Simulation summary

1. LaAgSe2O8 [P-3m1, #164]: DFT-HSE06 energy of formation -1.30 eV per atom
2. Ir3Co4 [R3m]: BEEF-vdW net moment 0.97 μB per atom
3. Zr7In [Fm-3m, #225], neutral H_{i}, 32-atom cell, In-rich: DFT-PBEsol defect formation energy -0.87 eV
4. LaNbO4 [Cmc21, #36], (010) surface, 14.6 Å film: SCAN+rVV10 (remark: doubtful: it includes the strain energy of another functional's geometry) surface energy 0.92 J/m²